Crystal; Space group; Case; Method; Isotropic part of the ¹⁷O hyperfine tensor [MHz]; Uniaxial hyperfine constant b of the oxygen-17 nucleus (A∥ = a + 2b) [MHz]; ¹⁷O CQ [MHz]; ∫(ρ↑ − ρ↓) dV over the atom's Voronoi cell [electrons]
beta-gallium oxide; C2/m; N_O-Li_Ga, charge +2, spin 1/2, on the Ga site with 4 O at a mean 1.84 Å and the O site with 3 Ga at a mean 1.87 Å, about C1 symmetry, nucleus: O with 1 N at 1.34 Å, 1 Li at 1.88 Å and 1 Ga at 2.15 Å, 1.34 Å from the atom with the most spin; PBEsol on HSE06 geometries; -8.29; -33.5; -12.3; 0.194